First-principles data

monoclinic HfO2 (P21/c), Ba on Hf's site next to N on O's site
functional: hybrid DFT (HSE06)
remark: the host may rearrange around Ba_Hf–N_O(+3); the host may rearrange around Ba_Hf(0); the host may rearrange around N_O(+3)
pair binding energy (Ba_Hf^{×} + N_O^{•••} ⇌ (Ba_Hf–N_O)^{•••}, positive if bound): 3.14 eV

α-aluminium oxide, carbon on the aluminum site neighboring zirconium on the aluminum site
functional: hybrid DFT (HSE06)
remark: C_Al–Zr_Al(-4) has rearranged away from the named sites; the host may rearrange around C_Al–Zr_Al(-4); the host may rearrange around C_Al(-3)
pair binding energy (n-type limit, EF = Ec, positive if bound): 4.13 eV

monoclinic ZrO2 (P21/c), Sr on Zr's site next to interstitial H
functional: hybrid DFT (HSE06)
remark: the host may rearrange around Sr_Zr–H_i(+2); a lower state of Sr_Zr–H_i(+2) may be missing; the host may rearrange around Sr_Zr(+2)
pair binding energy (Fermi level at the host's own trapped hole's level, positive if bound): 0.24 eV